Task: estimate the DFT-r2SCAN result for Ti4IrAu (space group P4/mmm).
Answer: density of electronic states g(E) within roughly 0.2 eV on either side of the Fermi level 0.439 states/eV per atom